- clean TiN(100) surface, reaction HfCl4 → HfCl3* + Cl* at a full inhibitor layer of ethanol (bound by EtOH → C2H5O* + ½ H2; 6.7 per nm²), less one molecule per cell,, simulation cell cross-section 1.78 nm²: r²SCAN+rVV10 Bader charge of the reacting Ti atom at the transition state 1.90 e, Bader charge of the reacting N atom at the transition state -1.79 e, Bader charge of the reacting Hf atom at the transition state 2.54 e, Bader charge of the reacting Cl atom at the transition state -0.71 e